Task: estimate the PBEsol ΔSCF on r2SCAN+rVV10 geometries result for a surface O atom (bonded to 2 Si; 1.1 Å below the surface's top heavy atom; one of 5 alike) of α-quartz SiO2(10-10) with 7.6 vicinal silanols per nm² (remark: its lab check passed, but had no case like this).
Answer: O 1s core-electron binding energy (CEBE) relative to vacuum after calibration to a single measured line 538.23 eV and O 1s binding energy shift relative to the substrate peak 0.15 eV